Computed values

According to HSE06 hybrid DFT, K₂MgSiS₄ (I4̄2m) has a softest optical mode frequency at q = 0 (negative if unstable) of 74.03 cm-1. According to r2SCAN+D3(BJ), W2Se3Te (P-6m2) has a softest optical mode frequency at q = 0 (negative if unstable) of 15.19 cm-1. According to SevenNet-0 (machine-learned potential), BaTiAs₂ (P6₃/mmc) ((0001) plane strained biaxially by +2.4%) has a softest optical mode frequency at q = 0 (negative if unstable) of 50.51 cm-1. According to HSE06 hybrid DFT, full-Heusler FeCo₂Sn has a softest optical mode frequency at q = 0 (negative if unstable) of 152.9 cm-1. At the DFT (PBEsol) level, MgGa₂Se₂Te₂ (C2) shows a softest optical mode frequency at q = 0 (negative if unstable) of 57.28 cm-1, an average ε∞ of 8.161 and an orientationally averaged refractive index in the long-wavelength limit of 2.857. According to SevenNet-0 (machine-learned potential), BaLuB₂O₆ (R3̄) has a softest optical mode frequency at q = 0 (negative if unstable) of 59.26 cm-1. According to rev-vdW-DF2, SiCl₄ (silicon tetrachloride) (I4̄2m) (at the lattice parameters of SiBr₄) has a softest optical mode frequency at q = 0 (negative if unstable) of 30.67 cm-1. According to DFT (PBEsol), Sc₃O (P6₃/mcm) has a softest optical mode frequency at q = 0 (negative if unstable) of 164.8 cm-1, a ρph(300 K) in the ab plane of 51.61 μΩ-cm, a phonon-limited electrical resistivity ρc at 300 K of 29.00 μΩ-cm, a λ of 0.295 and an electron mean free path at 300 K of 3.813 nm. At the PBEsol+SOC level, Ce₂N₂Se (P3̄m1) ((0001) plane strained biaxially by -3%) shows a softest optical mode frequency at q = 0 (negative if unstable) of 121.8 cm-1. At the PET-MAD-S 1.6 (machine-learned potential) level, CaYSeS (R3m) shows a softest optical mode frequency at q = 0 (negative if unstable) of 146.3 cm-1. According to HSE06 hybrid DFT, NbPt (P4/mmm) has a softest optical mode frequency at q = 0 (negative if unstable) of 143.0 cm-1. According to DFT (PBEsol), ZnAl₂Se₄ (zinc aluminum selenide) (I4̄2m) ((110) plane strained biaxially by -2%) has a softest optical mode frequency at q = 0 (negative if unstable) of 84.03 cm-1. At the PET-MAD-S 1.6+D3(BJ) (machine-learned potential) level, γ-gallium selenide (R3m) (uniaxial [112̄0] strain of +1.6%, laterally clamped) shows a softest optical mode frequency at q = 0 (negative if unstable) of 57.40 cm-1. At the DFT (PBEsol) level, ZrV₂Al₂ (P4/mbm) shows a softest optical mode frequency at q = 0 (negative if unstable) of 72.18 cm-1, a ρph(300 K) in the ab plane of 110.7 μΩ-cm, a phonon-limited electrical resistivity ρc at 300 K of 19.23 μΩ-cm, a λ of 0.593 and an electron mean free path at 300 K of 2.555 nm. According to DFT (PBEsol), NbRh₂Cu (P4/mmm) has a softest optical mode frequency at q = 0 (negative if unstable) of 139.3 cm-1, a ρph(300 K) in the ab plane of 10.80 μΩ-cm, a phonon-limited electrical resistivity ρc at 300 K of 13.04 μΩ-cm, a λ of 0.156 and an electron mean free path at 300 K of 22.37 nm. At the PET-MAD-S 1.6 (machine-learned potential) level, Li₂HgSiSe₂Te₂ (Fmm2) (applied [010]–[100] shear of +1.2%) shows a softest optical mode frequency at q = 0 (negative if unstable) of 27.25 cm-1.